crystal, case, theory, remark, result
the reaction cyclo[CCHCHCHCH]* → cyclo[CCCHCHCH]* + H* on Rh(211), -, r²SCAN+rVV10//rev-vdW-DF2, not checked against measurements; the slab's lower magnetic state isn't used, reaction energy at infinite separation of the adsorbed species 0.27 eV
otherwise H-covered Si(001)-2×1 with its in-plane lattice constant strained by +1.5%, "reaction Cl* + H* → HCl(g) (recombinative desorption; both atoms leave one Si atom) with both atoms from the first of two neighbouring top atoms that aren't dimerised (SiH-Cl and SiH-H), lateral cell area of 2.44 nm²", ωB97M-V//r²SCAN+rVV10 with a CCSD(T) cluster correction, not checked against measurements, ΔE to the non-interacting products (reaction energy) 2.62 eV; energy change of reaction up to the adsorbed products 2.42 eV; energy cost of desorbing the gaseous product from the surface 0.20 eV
the reaction SiC* → C* + Si* on Ru/Si-terminated CsCl-type RuSi(110), -, RPBE//rev-vdW-DF2, not checked against measurements, reaction energy at infinite separation of the adsorbed species 0.44 eV
the reaction cyclo[C(CH2CH3)CH2CHCHCHCH]* → PhEt* + H* on Mo(110), PhEt: ethylbenzene, rev-vdW-DF2, not checked against measurements, reaction energy at infinite separation of the adsorbed species -0.95 eV
reaction of adsorbed H2O with adsorbed I to give adsorbed HI and OH on the Si-terminated hexagonal MoSi2(10-11) surface, -, optB88-vdW//rev-vdW-DF2, not checked against measurements; the surface itself rearranges, reaction energy at infinite separation of the adsorbed species 0.38 eV
"a-Si2N2O surface with 1.7 NH2 nm⁻², 3.4 OH nm⁻² and 3.4 NH nm⁻²", "reaction O-H* + HfCl4 → O-HfCl3* + HCl at a full inhibitor layer of (dimethylamino)trimethylsilane (bound by SiMe3(NMe2) + H* → SiC3H9* + C2H7N; 2.5 per nm²), less one molecule per cell,, slab cell with a surface area of 1.18 nm²", ωB97M-V//r²SCAN+rVV10, not checked against measurements; its edge-sharing tetrahedra may be unusually reactive; one patch of a glass that a learned potential made; the slab has a lower form, "ΔE_rxn (separated reactants → adsorbed products) -0.54 eV; reaction energy including product desorption, relative to the separated reactants -0.61 eV"
bare Co(0001), "reaction MoCl5 → MoCl4* + Cl*, 0.84 nm² cell", rev-vdW-DF2//r²SCAN+rVV10, not checked against measurements; its electronic state is in doubt, "reaction energy from the separated reactants to the adsorbed products, with the surface annealed -4.76 eV"
H2* → 2 H* on CH2CHCHCH2-precovered Ru(0001) (2.0 CH2CHCHCH2/nm²), lateral cell area: 1.02 nm², rev-vdW-DF2, not checked against measurements; an adsorbed state may be short-lived, reaction energy at infinite separation of the adsorbed species -0.72 eV
reaction BC* → B* + C* on Si-terminated C54-TiSi2(111), -, rev-vdW-DF2, not checked against measurements; the surface itself rearranges, reaction energy at infinite separation of the adsorbed species 0.41 eV
SiIN(CH3)2(ads) → SiN(CH3)2(ads) + I(ads) on Si-terminated TaSi2(10-12), -, RPBE//rev-vdW-DF2, not checked against measurements; the surface itself rearranges, reaction energy at infinite separation of the adsorbed species -0.36 eV
CCN(ads) → C2(ads) + N(ads) on Al-terminated γ-TiAl(110), -, optB88-vdW//rev-vdW-DF2, not checked against measurements, reaction energy at infinite separation of the adsorbed species -0.96 eV
SiCl2F2(ads) → SiClF2(ads) + Cl(ads) on Ni-terminated δ-Ni2Si(100) (axes b < a < c), -, r²SCAN+rVV10//rev-vdW-DF2, not checked against measurements, reaction energy at infinite separation of the adsorbed species -1.09 eV
the reaction CF3C(O)2CHC(CF3)O* → hfac* + O* on Ir(211), hfac: hexafluoroacetylacetonate, RPBE//rev-vdW-DF2, not checked against measurements, reaction energy at infinite separation of the adsorbed species -1.26 eV
otherwise uncovered (10-10) GaN at a lateral lattice strain of −3.0%, "reaction CH3* + H* → CH4(g) (recombinative desorption) at two bonded surface atoms (Ga-CH3 and N-H), lateral cell area of 1.24 nm²", ωB97M-V//r²SCAN+rVV10, not checked against measurements, ΔE to the non-interacting products (reaction energy) 1.85 eV; energy change of reaction up to the adsorbed products 1.55 eV; energy cost of desorbing the gaseous product from the surface 0.29 eV
amorphous Al2O3 with 7.2 OH per nm², "reaction O-H* + Ru(EtCp)2 → O-Ru(EtCp)* + EtCpH (Ru(EtCp)2 = bis(ethylcyclopentadienyl)ruthenium) at a full inhibitor layer of (dimethylamino)trimethylsilane (bound by SiMe3(NMe2) + H* → SiC3H9* + C2H7N; 2.7 per nm²), less one molecule per cell,, 1.11 nm² cell", HSE06-D3(BJ)//r²SCAN+rVV10, not checked against measurements; one patch of a glass that a learned potential made; the slab has a lower form, "ΔE_rxn (separated reactants → adsorbed products) 0.79 eV; reaction energy including product desorption, relative to the separated reactants 2.08 eV"
reaction SiN(C(CH3)(NCH(CH3)2))(CH(CH3)2)* → iPr-amd* + Si* on Cu(111), "iPr-amd: N,N'-diisopropylacetamidinate", r²SCAN+rVV10//rev-vdW-DF2, not checked against measurements, reaction energy at infinite separation of the adsorbed species 0.66 eV